Computed values

[TASK] interstitial O near the interface of amorphous Hf0.5Zr0.5O2 on amorphous SiO2, 5.8 Å into the amorphous Hf0.5Zr0.5O2 from interface 2, bonded to 2 O at charge +2, bonded to 1 Hf + 2 Zr at charge -2 (remark: one site in one model; the glass itself may hold the carrier; the defect moves or rebonds away from this site; not converged with the cell's size; its depth differs with its charge; the same calculation in HSE06 missed its lab check): 0/-2 trap level above the valence band edge of amorphous Hf0.5Zr0.5O2 = 0.93 eV